amorphous Si<sub>40</sub>O<sub>40</sub>N<sub>18</sub>C<sub>10</sub>H<sub>14</sub> cell representing SiOCN with 11 at.% H, reaction Si-N + HBr → Si-Br + H-N of one molecule with one Si-N bond, at one 1.69 Å bond picked for a low transition state, with the attacked Si bonded to 2 O and 2 N, and the leaving N to 1 H and 2 Si at angles of 117° and 135° to the bond by r²SCAN+rVV10 (remark: this method missed its lab check on reaction energies; the glass is a bond-switching model; the attacked bond doesn't fully break) => G(products) − G(reactants) at 25 °C with each gas at 1 bar 0.18 eV, G(products) − G(reactants) at 400 °C with each gas at 1 bar 0.77 eV, G(products) − G(reactants) at 900 °C with each gas at 1 bar 1.53 eV
tetragonal ZrSiO<sub>4</sub> (#141), vacant Zr site, net spin 0 μB at charge 0 and 1 μB at charge -1, in a metastable form at charge -1 by DFT (r2SCAN) (remark: the spin is unsure; one charge is never the lowest (negative U)) => ΔQ in the one-dimensional configuration coordinate diagram (0/-1) 4.44 amu^½ Å, max. atomic displacement, 0/-1 0.55 Å
cation-codoped polar orthorhombic HfO<sub>2</sub> containing Sc (6.25% of cation sites) and Mo (3.12% of cation sites), stress-free, one quasi-random Hf29Sc2MoO64 cell, single domain, axis 1 the long one and 3 along the polarization as counted from fluorite by DFT (r2SCAN) (remark: not checked against measurements) => C11 348 GPa, C22 399 GPa, C33 396 GPa, C23 126 GPa, C13 96 GPa, C12 128 GPa
α-Al2O3 (R-3c), Zr on Al's site next to interstitial H, charge -2, spin 1, about C3 symmetry, nucleus: H with 1 Al at 1.61 Å and 1 Zr at 1.78 Å, part of the defect, 1.78 Å from the atom with the most spin by hybrid DFT (HSE06) => isotropic component of the ¹H hyperfine tensor -16.9 MHz, ¹H dipolar hyperfine coupling T (A∥ = a<sub>iso</sub> + 2T) 5.31 MHz, Voronoi atomic spin population ρ 0.128 electrons, net s-electron spin within the atom's projector augmented-wave sphere -0.008 electrons, p-orbital spin population in the atom's PAW sphere 0.003 electrons